## gas-phase reaction W(CH3)6 → W(CH3)5 + CH3
a collision-limit estimate on CCSD(T)//PBE0-D3(BJ) with Lindemann falloff results
remark: not checked against measurements
log10 of an upper bound on the rate constant in s⁻¹ (300 °C, in 100 Pa of N2): 5.3

## the gas-phase reaction SiBr2Cl2 → SiBrCl2 + Br
a collision-limit estimate on CCSD(T)//PBE0-D3(BJ) with Lindemann falloff results
remark: not checked against measurements
log10 of an upper bound on the rate constant in s⁻¹ (300 °C, in 100 Pa of N2): -18.0

## gas-phase reaction Br2 → 2 Br
a collision-limit estimate on ωB97M-V//PBE0-D3(BJ) with Lindemann falloff results
remark: not checked against measurements
log10 of an upper bound on the rate constant in s⁻¹ (300 °C, in 100 Pa of N2): -8.7

## gas-phase reaction SiF3N(CH3)2 → SiF3NCH3 + CH3
a collision-limit estimate on r²SCAN-D4//PBE0-D3(BJ) with Lindemann falloff results
remark: not checked against measurements
log10 of an upper bound on the rate constant in s⁻¹ (300 °C, in 100 Pa of N2): -11.0

## gas-phase reaction CF3C(O)CCOH → OHCCCO + CF3
a collision-limit estimate on CCSD(T)//PBE0-D3(BJ) with Lindemann falloff results
remark: not checked against measurements
log10 of an upper bound on the rate constant in s⁻¹ (300 °C, in 100 Pa of N2): -8.9

## gas-phase reaction Al(N(CH3)2)2(CH3) → Al(N(CH3)2)(CH3N)(CH3) + CH3
a collision-limit estimate on ωB97M(2)//PBE0-D3(BJ) with Lindemann falloff results
remark: not checked against measurements
log10 of an upper bound on the rate constant in s⁻¹ (300 °C, in 100 Pa of N2): -13.7

## gas-phase reaction Al(MeCp)I2 → AlHI2 + cyclo[C(CH2)CHCHCHCH]
transition-state theory on ωB97M(2)//PBE0-D3(BJ) with Lindemann falloff results
remark: the same calculation in ωB97M-V missed its lab check on main-group rates; a bond opens before this saddle, over an unknown barrier
log10 of an upper bound on the rate constant in s⁻¹ (300 °C, in 100 Pa of N2): -6.9

## the gas-phase reaction Al(CH2CHCH2)(C2H5)2 → Al(C2H5)2 + CH2CHCH2
a collision-limit estimate on PBE0-D3(BJ) with Lindemann falloff results
remark: not checked against measurements
log10 of an upper bound on the rate constant in s⁻¹ (300 °C, in 100 Pa of N2): -5.9

## the gas-phase reaction Ru(cymene)(chd) → Ru(chd) + cymene, chd: 1,3-cyclohexadiene, cymene: p-cymene
a collision-limit estimate on ωB97M(2)//PBE0-D3(BJ) with Lindemann falloff results
remark: not checked against measurements; far from the other functionals
log10 of an upper bound on the rate constant in s⁻¹ (300 °C, in 100 Pa of N2): -13.0

## the gas-phase reaction CH3CCC(CH3)O → CH3C(O)CCCH2 + H
a collision-limit estimate on ωB97M(2)//PBE0-D3(BJ) with Lindemann falloff results
remark: not checked against measurements
log10 of an upper bound on the rate constant in s⁻¹ (300 °C, in 100 Pa of N2): -18.1

## gas-phase reaction Al(Me-amd)(C2H5)2 → Al(C2H5)2 + Me-amd, Me-amd: N,N'-dimethylacetamidinate
a collision-limit estimate on ωB97M-V//PBE0-D3(BJ) with Lindemann falloff results
remark: not checked against measurements
log10 of an upper bound on the rate constant in s⁻¹ (300 °C, in 100 Pa of N2): -26.0

## gas-phase reaction cyclo[C(CH3)(SiH3)CHCHCHCH] → MeCp + SiH3
a collision-limit estimate on ωB97M(2)//PBE0-D3(BJ) with Lindemann falloff results
remark: not checked against measurements
log10 of an upper bound on the rate constant in s⁻¹ (300 °C, in 100 Pa of N2): -6.6

## gas-phase reaction CHCOH → CHCO + H
a collision-limit estimate on CCSD(T)//PBE0-D3(BJ) with Lindemann falloff results
remark: not checked against measurements
log10 of an upper bound on the rate constant in s⁻¹ (300 °C, in 100 Pa of N2): -14.0

## gas-phase reaction Nb((CH3)3CN)(N(CH3)2)3 → Nb(CH3C(CH3)N)(N(CH3)2)3 + CH3
a collision-limit estimate on r²SCAN-D4//PBE0-D3(BJ) with Lindemann falloff results
remark: not checked against measurements
log10 of an upper bound on the rate constant in s⁻¹ (300 °C, in 100 Pa of N2): -2.9

## the gas-phase reaction Ni(iPr-dad)2 → Ni(iPr-dad) + iPr-dad, iPr-dad: 1,4-diisopropyl-1,4-diazabutadiene
a collision-limit estimate on PBE0-D3(BJ) with Lindemann falloff results
remark: not checked against measurements; a ground state's spin is unsure; the products need a change of spin
log10 of an upper bound on the rate constant in s⁻¹ (300 °C, in 100 Pa of N2): -1.5

## gas-phase reaction MoF3 → MoF2 + F
a collision-limit estimate on ωB97M(2)//PBE0-D3(BJ) with Lindemann falloff results
remark: not checked against measurements
log10 of an upper bound on the rate constant in s⁻¹ (300 °C, in 100 Pa of N2): -34.0

## gas-phase reaction Rh(C2H4)2(acac) → Rh(C2H4)(acac) + C2H4, acac: acetylacetonate
a collision-limit estimate on ωB97M-V//PBE0-D3(BJ) with Lindemann falloff results
remark: not checked against measurements
log10 of an upper bound on the rate constant in s⁻¹ (300 °C, in 100 Pa of N2): 4.4

## gas-phase reaction Sc(N(CH3)2)3 → Sc(N(CH3)2)2(CH3N) + CH3
a collision-limit estimate on ωB97M-V//PBE0-D3(BJ) with Lindemann falloff results
remark: not checked against measurements
log10 of an upper bound on the rate constant in s⁻¹ (300 °C, in 100 Pa of N2): -10.7

## gas-phase reaction SiH3OCH(CH2N(CH3)2)(CH3) → CH3N(CH2)CH3 + SiH3OCHCH3
a collision-limit estimate on r²SCAN-D4//PBE0-D3(BJ) with Lindemann falloff results
remark: not checked against measurements
log10 of an upper bound on the rate constant in s⁻¹ (300 °C, in 100 Pa of N2): -5.3

## gas-phase reaction CoH(PF3)4 → CoH(PF3)3 + PF3
a collision-limit estimate on PBE0-D3(BJ) with Lindemann falloff results
remark: not checked against measurements
log10 of an upper bound on the rate constant in s⁻¹ (300 °C, in 100 Pa of N2): 2.6

## gas-phase reaction Ta(CH3)3Cl2 → Ta(CH3)2Cl2 + CH3
a collision-limit estimate on PBE0-D3(BJ) with Lindemann falloff results
remark: not checked against measurements
log10 of an upper bound on the rate constant in s⁻¹ (300 °C, in 100 Pa of N2): -3.2

## gas-phase reaction Ni(Me-amd)2 → NiH(Me-amd) + CH3NC(CH3)NCH2, Me-amd: N,N'-dimethylacetamidinate
transition-state theory on r²SCAN-D4//ωB97M-V with Lindemann falloff results
remark: the same calculation in ωB97M-V missed its lab check on main-group rates; the saddle lies below the separated products; a ground state's spin is unsure; a bond opens before this saddle, over an unknown barrier; the products need a change of spin
log10 of an upper bound on the rate constant in s⁻¹ (300 °C, in 100 Pa of N2): -4.3

## gas-phase reaction Ru(cymene)(tmm) → Ru(cymene) + tmm, cymene: p-cymene, tmm: trimethylenemethane
a collision-limit estimate on r²SCAN-D4//PBE0-D3(BJ) with Lindemann falloff results
remark: not checked against measurements; a species has a lower, rearranged form
log10 of an upper bound on the rate constant in s⁻¹ (300 °C, in 100 Pa of N2): -22.0

## gas-phase reaction AlH2(iPr-amd) → AlH2 + iPr-amd, iPr-amd: N,N'-diisopropylacetamidinate
a collision-limit estimate on CCSD(T)//PBE0-D3(BJ) with Lindemann falloff results
remark: not checked against measurements
log10 of an upper bound on the rate constant in s⁻¹ (300 °C, in 100 Pa of N2): -26.9